[HSE06] tetragonal LaZn₄Si₃ (space group P4/mmm, no. 123): DOS within ~0.2 eV of E_F = 0.186 states/eV per atom
[HSE06] AgIn4Sb (space group C2/m): DOS within ~0.2 eV of E_F = 0.383 states/eV per atom
[r2SCAN] orthorhombic MnNiO₂ (space group Cmmm, no. 65), at 4 GPa: DOS within ~0.2 eV of E_F = 0.411 states/eV per atom, spin polarization P close to the Fermi level = 29.23 %, maximum local spin moment = 4.288 μ_B
[rev-vdW-DF2] cubic ZrRu₂Sn (space group Fm3̄m, no. 225), +0.5% (001) biaxial strain: DOS within ~0.2 eV of E_F = 0.120 states/eV per atom, strain-induced change in total energy = 0.955 meV/atom, mean in-plane stress (negative in compression) = 1.768 GPa
[r2SCAN] hexagonal Nb₃AsP₂ (space group P6̄m2, no. 187): DOS within ~0.2 eV of E_F = 0.225 states/eV per atom, direction-averaged Drude plasma frequency = 2.113 eV, basal-plane Drude plasma energy ħω_p = 1.898 eV, bare c-axis plasma frequency ω_p,c = 2.490 eV, (ρλ)_avg over directions = 46.44 10⁻¹⁶ Ω m², basal-plane ρλ = 56.60 10⁻¹⁶ Ω m²
[MS-PBEl] MnP-type nickel monosilicide, +2% (100) biaxial strain: DOS within ~0.2 eV of E_F = 0.248 states/eV per atom, mean in-plane stress (negative in compression) = 4.867 GPa
[WC] A15 V₃Ge (space group Pm3̄n, no. 223), ε_[001] = -1.5%, uniaxial: DOS within ~0.2 eV of E_F = 1.468 states/eV per atom
[BLYP] orthorhombic CdPtSn₂O₆ (space group Cmmm, no. 65), ε_[001] = -1.5%, uniaxial: DOS within ~0.2 eV of E_F = 0.098 states/eV per atom, strain-induced change in total energy = 1.825 meV/atom, uniaxial stress (+ tensile, − compressive) = -2.847 GPa
[r2SCAN+SOC] monoclinic HfTa₂VC₂ (space group Pm, no. 6): DOS within ~0.2 eV of E_F = 0.577 states/eV per atom
[SOGGA] Al4P3Sb (space group R3m), +2.4% uniaxial strain along [0001], other dimensions held: DOS within ~0.2 eV of E_F = 0.082 states/eV per atom, strain-induced change in total energy = 5.670 meV/atom, uniaxial stress (+ tensile, − compressive) = 3.404 GPa
[r2SCAN+rVV10] rhombohedral HgMn₃S₂Te₂ (space group R3m, no. 160), same cell size and shape as HgZn₃S₂Te₂: DOS within ~0.2 eV of E_F = 0.234 states/eV per atom, spin polarization P close to the Fermi level = -69.75 %, maximum local spin moment = 4.410 μ_B
[mBEEF] Zr4AgGa (space group I422), -1.6% uniaxial strain along [100]: DOS within ~0.2 eV of E_F = 1.142 states/eV per atom
[revTPSS] cubic Zr₃ZnN (space group Pm3̄m, no. 221), same cell size and shape as Ti₃ZnN: DOS within ~0.2 eV of E_F = 0.436 states/eV per atom
[PBEsol] Ti5WGa2 (space group I4/mmm) (remark: doubtful: the average over energy may be far from the value at the Fermi level itself, and can even change the other way): DOS within ~0.2 eV of E_F = 1.159 states/eV per atom
[r2SCAN-L] Ir3Ga2B (space group Pmm2): DOS within ~0.2 eV of E_F = 0.268 states/eV per atom
[PBEsol] YCu (space group P63/mmc): DOS within ~0.2 eV of E_F = 1.200 states/eV per atom, Fermi-surface average of v_F = 2.336 10⁵ m/s
[WC] orthorhombic WAu₂ (space group Immm, no. 71) (remark: doubtful): DOS within ~0.2 eV of E_F = 1.140 states/eV per atom, Fermi-surface average of v_F = 3.028 10⁵ m/s
[HSE06] trigonal Ti₆P (space group P3̄1m, no. 162): DOS within ~0.2 eV of E_F = 0.391 states/eV per atom, Hill-averaged shear modulus G_H = 73.30 GPa, Young's modulus (Voigt–Reuss–Hill average) = 182.3 GPa, elastic constant C11 = 240.6 GPa, elastic constant C12 = 64.49 GPa, elastic constant C13 = 65.22 GPa
[PBEsol] Hf3VC4 (space group Pm-3m): DOS within ~0.2 eV of E_F = 0.325 states/eV per atom, Hill-averaged shear modulus G_H = 190.2 GPa, Young's modulus (Voigt–Reuss–Hill average) = 458.6 GPa, elastic constant C11 = 553.0 GPa, elastic constant C12 = 112.6 GPa, elastic constant C44 = 172.5 GPa
[HSEsol+SOC] orthorhombic Ta₂AuGa (space group Cmm2, no. 35): DOS within ~0.2 eV of E_F = 0.350 states/eV per atom, Fermi-surface average of v_F = 5.317 10⁵ m/s
[HSE06] orthorhombic PdO₂F (space group C222₁, no. 20): DOS within ~0.2 eV of E_F = 0.432 states/eV per atom
[optB88-vdW] Mo4GaGe (space group P4/mmm): DOS within ~0.2 eV of E_F = 0.708 states/eV per atom
[PBEsol] Zr5W (space group C2/m): DOS within ~0.2 eV of E_F = 1.317 states/eV per atom, Hill-averaged shear modulus G_H = 40.98 GPa, Young's modulus (Voigt–Reuss–Hill average) = 108.8 GPa, ν_H = 0.327, isotropic aggregate V_P = 4.336 km/s, polycrystalline shear wave velocity = 2.199 km/s
[r2SCAN] tetragonal BaPt₂Zn₂ (space group I4/mmm, no. 139), shear strain of +2.25% between the [100] and [001] directions: DOS within ~0.2 eV of E_F = 0.341 states/eV per atom, strain-induced change in total energy = 1.284 meV/atom, shearing stress = 0.860 GPa
[r2SCAN+D3(BJ)] monoclinic PtNbSe₄ (space group P2/m, no. 10): DOS within ~0.2 eV of E_F = 0.550 states/eV per atom
[r2SCAN] orthorhombic MnNi₅ (space group Cmmm, no. 65), shear strain of +2.25% between the [100] and [010] directions: DOS within ~0.2 eV of E_F = 0.669 states/eV per atom, spin polarization P close to the Fermi level = -55.25 %, maximum local spin moment = 3.613 μ_B, strain-induced change in total energy = 2.531 meV/atom, shearing stress = 3.242 GPa
[LDA] rhombohedral SnTeH₂ (space group R3̄m, no. 166): DOS within ~0.2 eV of E_F = 0.398 states/eV per atom
[PBEsol] tetragonal Sc₃NiZn₂ (space group P4/mmm, no. 123): DOS within ~0.2 eV of E_F = 0.776 states/eV per atom, Hill-averaged shear modulus G_H = 43.09 GPa, Young's modulus (Voigt–Reuss–Hill average) = 112.0 GPa, elastic constant C11 = 132.2 GPa, elastic constant C12 = 78.21 GPa, elastic constant C13 = 75.06 GPa
[HSE06] Sc3MnIn2 (space group P4/mmm): DOS within ~0.2 eV of E_F = 0.516 states/eV per atom, maximum local spin moment = 4.426 μ_B
[LDA] SrAu2Cd (space group R-3m), on the lattice of SrAu2In: DOS within ~0.2 eV of E_F = 0.388 states/eV per atom, Fermi-surface average of v_F = 8.584 10⁵ m/s
[N12] orthorhombic Hf₂CuGa (space group Amm2, no. 38): DOS within ~0.2 eV of E_F = 0.876 states/eV per atom, Fermi-surface average of v_F = 3.425 10⁵ m/s
[HSE06] Hf3B4 (space group Immm): DOS within ~0.2 eV of E_F = 0.200 states/eV per atom